First-principles data

GW (G0W0@PBE) run on cubic Na3SbSe4, -1.2% equibiaxial strain in (001) finished: theoretical lowest direct band-gap energy E_dir = 2.023 eV
PET-OMat-S+D3(BJ) (machine-learned potential) run on ordered ZrI1.5Br1.5 (No. 6) finished: V/N = 33.6 Å³ per atom
HSE06 run on TiZrMgO5 (No. 38), under +3% shear between [100] and [010] finished: theoretical lowest direct band-gap energy E_dir = 4.851 eV
PW91 run on Mg3Sb2 (No. 164), -2% equibiaxial strain in (10-10) finished: energy difference ΔE with respect to the unstrained lattice = 4.843 meV atom⁻¹, average in-plane stress (tensile positive) = -1.450 GPa
GW (G0W0@PBE) run on ZnNaAs (No. 129) finished: theoretical lowest direct band-gap energy E_dir = 1.078 eV
PBEsol run on ZrHf2SiO8 (No. 115) finished: crystal density = 8.009 g/cm³, ⟨dNN⟩ = 1.978 Å, unit-cell edge length a = 3.461 Å, length of lattice vector c = 10.46 Å, average Si-site bond length (4 nearest neighbors) = 1.908 Å
PBEsol run on Sn8AuPd (No. 21), -2.25% equibiaxial strain in (001) (remark: doubtful) finished: energy difference ΔE with respect to the unstrained lattice = 11.35 meV atom⁻¹
r2SCAN run on SrSc2TiO6 (R32) finished: CBM effective mass = 1.20 m₀
r2SCAN+rVV10 run on ordered Mo0.75W0.25Se2 (No. 25), +1.5% equibiaxial strain in (010) finished: hole eff. mass (directional harmonic avg.) = 0.767 m₀
PBE run on MoTiN2 (No. 187), ordered, space group P-6m2, 6% unlike pairs finished: enthalpy of formation = -0.96 eV per atom
PET-MAD-S 1.6 (machine-learned potential) run on GaIn2P3 (No. 119), -2% equibiaxial strain in (110) finished: frequency of the lowest Γ-point optical mode (negative values denote imaginary frequencies) = 65.55 cm⁻¹
PET-OMat-S (machine-learned potential) run on Al2ZrO5 (Cmcm) finished: V/N = 11.5 Å³ per atom
Stillinger-Weber (force field) run on Cd2Zn3SeTe4 (R3m), -2.4% uniaxial strain along [1-100], other dimensions held finished: energy difference ΔE with respect to the unstrained lattice = 4.400 meV atom⁻¹, axial stress under uniaxial loading (tensile positive) = -1.980 GPa
RPBE run on CuAu-ordered In0.5Ga0.5Sb, under +3.6% shear between [110] and [001] finished: theoretical E_gap = 0.00 eV [experiment: unstrained In0.5Ga0.5Sb (alloy, F-43m): band gap 0.34 eV]
GFN1-xTB (tight binding) run on Al3Ga2InP6 (No. 6), +0.5% equibiaxial strain in (010) finished: energy difference ΔE with respect to the unstrained lattice = 0.446 meV atom⁻¹, average in-plane stress (tensile positive) = 0.632 GPa
MACE-MPA-0 (machine-learned potential) run on MnNi6Pt (P4/mmm) finished: second-order elastic constant C44 = 122.9 GPa